DFT results

Compound & Space group & Case & Method & Remark & Result & experimental value \\
\hline
RuMnVTi & #99 & - & PET-OMat-S (machine-learned potential) & - & formation energy -0.4 eV per atom & - \\
Ti$_2$Sc$_2$O$_7$ & #12 & +1.5% axial strain in the [100] direction & GGA-PBEsol & doubtful & hole mass (harmonic mean over directions) 1.412 m_e & - \\
α-quartz SiO2 & P3221 & at 1.5 GPa & GGA-PBEsol & doubtful & hole mass (harmonic mean over directions) 3.135 m_e & - \\
GaIn$_3$Se$_3$S & #156 & (0001)-plane biaxial strain: +2% & r2SCAN+D3(BJ) & - & lattice constant a 3.990 Å; lattice constant c 16.41 Å; density 5.014 g/cm³; mean distance to the nearest neighbour 2.586 Å; shortest distance from In to its first shell of neighbours 2.550 Å; longest distance from In to its first shell of neighbours 2.791 Å & - \\
LuBa2Cu3O6 & P4/mmm & +2% biaxial strain in the (110) plane & r2SCAN+D4 & - & theoretical band gap 0.0 eV & - \\
NbYO$_4$ & #115 & - & PBE0 & - & theoretical smallest direct gap 4.149 eV & NbYO4 (C2/c): optical gap = 4.4 eV (luminescence excitation spectrum) \\
GaInO$_3$ & #12 & at a pressure of 4 GPa & HSE06@PBE & - & theoretical smallest direct gap 3.236 eV & GaInO3 (β-Ga2O3 type, C2/m) at ambient pressure: band gap = 3.3 eV (approximate) \\
Li2RhScO4 & P-3m1 & - & r²SCAN & - & theoretical band gap 1.4 eV & - \\
Al4PAs2Sb & Pm & -0.75% biaxial strain in the (010) plane & PET-OMAD-S (machine-learned potential) & - & energy relative to the unstrained cell 1.100 meV/atom; mean in-plane stress, positive in tension -0.956 GPa & - \\
Si$_8$CGe$_7$ & #5 & - & AM05 & - & hole mass (harmonic mean over directions) 0.209 m_e & - \\
ZrMoS4 & P-6m2 & on the lattice of ZrMoSe4 & rVV10 & doubtful & density of states within about 0.2 eV of the Fermi level 0.216 states/eV per atom & - \\
FePd & Pm-3m & - & GGA-PBEsol & not the ground state & net magnetic moment 1.7 μB per atom & FePd (disordered fcc, Fm-3m): saturation moment per atom = 1.5 μB (298 K, atomically disordered) \\
Pb$_2$TeS & #166 & - & LDA & - & theoretical smallest direct gap 0.310 eV & - \\
HfNb2N3 & I4/mmm & - & rSCAN & - & theoretical band gap 0.0 eV & - \\
GaB$_3$N$_2$As$_2$ & #160 & - & GGA-PBEsol & - & volume 11 Å³ per atom & - \\
AlBN$_2$ & #25 & at a pressure of 4.5 GPa & r2SCAN+rVV10 & doubtful & hole mass (harmonic mean over directions) 1.206 m_e & - \\